Computed values

Q: What does r²SCAN0 give for MnBiO4 [No. 141] (spin-parallel state)?
A: The magnetic moment is 0.3 μB per atom.